Simulation summary

r2SCAN+rVV10 predicts that ZnGeSbP [P222₁, No. 17] has a maximum eigenvalue of the hole effective-mass tensor of 0.41 m0, a splitting between the top two valence bands at the VBM of 0.02 eV, a minimum energy separation to the next conduction band for states near the CBM of 0.00 eV, a minimum splitting between the top two valence bands near the VBM of 0.00 eV, an energy separation between the CBM and the opposite-spin conduction band edge of 0.00 eV and an energy separation between the VBM and the opposite-spin valence band edge of 0.00 eV.